Calculations on In2O3 (C2/m) (+1% biaxial strain in the (100) plane) with DFT-PBEsol (remark: doubtful) yield a reciprocal of the direction-averaged inverse hole effective mass of 2.501 m_e. Calculations on CdZn2S3 (P3m1) (+1.6% biaxial strain in the (0001) plane, other dimensions held) with mBJ yield a reciprocal of the direction-averaged inverse hole effective mass of 0.807 m_e. Calculations on SiGe2N4 (P21/m) (+4.5% shear strain between [001] and [010]) with PBE+D3 yield a reciprocal of the direction-averaged inverse hole effective mass of 1.264 m_e. When unstrained SiC (4H, P63mc) is measured, the hole mass is 1 m_e (300 K). Calculations on 4H-SiC (P63mc) (+1.5% biaxial strain in the (0001) plane) with PBEsol+D3 yield a reciprocal of the direction-averaged inverse hole effective mass of 0.526 m_e, an elastic strain energy of 8.436 meV atom⁻¹ and an average in-plane stress (σxx + σyy)/2 (tensile > 0) of 8.529 GPa. With DFT (LDA), we obtain for MgB2Br8 (P-3m1) a reciprocal of the direction-averaged inverse hole effective mass of 2.922 m_e. With TPSS, we obtain for a two-dimensional (2D) nanosheet of InSe (-0.75% biaxial strain in its plane) a reciprocal of the direction-averaged inverse hole effective mass of 4.445 m_e, an elastic strain energy of 1.010 meV atom⁻¹ and a mean in-plane 2D stress (positive = tensile) of -0.488 N/m. Calculations on CdSnMgO3 (Pmm2) with DFT-PBE yield a reciprocal of the direction-averaged inverse hole effective mass of 1.358 m_e. With optB88-vdW, we obtain for ZrSSe (P3m1) a reciprocal of the direction-averaged inverse hole effective mass of 0.313 m_e, a VRH shear modulus G of 23.73 GPa, a Young's modulus (Voigt–Reuss–Hill average) of 58.65 GPa, a C11 of 123.9 GPa and a C12 of 27.14 GPa. With DFT-PBE, we obtain for Cd2GeSiO6 (R3) (remark: doubtful) a reciprocal of the direction-averaged inverse hole effective mass of 2.277 m_e. Calculations on ordered Hf0.25Zr0.75O2 (Cmmm) (at 4 GPa) with DFT-PBEsol (remark: doubtful) yield a reciprocal of the direction-averaged inverse hole effective mass of 0.697 m_e. Calculations on ordered GeS0.25Se0.75 (Cm) with DFT-PBE (remark: doubtful: the k-points may have missed a band edge, or a crossing of bands) yield a reciprocal of the direction-averaged inverse hole effective mass of 2.583 m_e. With DFT-PBEsol, we obtain for Al6P3As2Sb (C2) (+1.2% shear strain between [010] and [001]) a reciprocal of the direction-averaged inverse hole effective mass of 0.273 m_e, an elastic strain energy of 0.527 meV atom⁻¹ and a τ_shear of 0.623 GPa.